First-principles data

## Gd2B3C2 (space group Cmmm), -0.75% uniaxial strain along [001]
GGA-PBEsol results
longest C–X distance (X = first-shell neighbor): 1.534 Å
⟨ε_⊥⟩: 0.177 %

## C5FeSe5 (space group C2/c), +2% biaxial strain in the (100) plane
r2SCAN+rVV10 results
longest C–X distance (X = first-shell neighbor): 1.787 Å

## C₁₈H₁₂N₆NiS₄ (space group P1̄, no. 2)
r2SCAN+D3(BJ) results
longest C–X distance (X = first-shell neighbor): 1.406 Å

## C₂N₂Te₃ (space group Pnma, no. 62), at 0.5 GPa
r2SCAN+rVV10 results
longest C–X distance (X = first-shell neighbor): 1.164 Å
change in cell volume: -3.353 %

## C₂N₄O₄Te₃ (space group C2/c, no. 15), at 1.5 GPa
HSE06+D3 results
longest C–X distance (X = first-shell neighbor): 1.431 Å
change in cell volume: -11.73 %

## C₂PtTb (space group Amm2, no. 38), [100] axis strained uniaxially by +2%
GGA-PBEsol results
longest C–X distance (X = first-shell neighbor): 1.371 Å
⟨ε_⊥⟩: -0.197 %

## C₁₈H₁₀Cl₂N₂O₄ (space group P2₁/c, no. 14)
r2SCAN+D3(BJ) results
longest C–X distance (X = first-shell neighbor): 1.532 Å

## C₁₈H₁₂P₄ (space group P1̄, no. 2), at 1 GPa
HSE06+D3 results
longest C–X distance (X = first-shell neighbor): 1.441 Å
change in cell volume: -9.792 %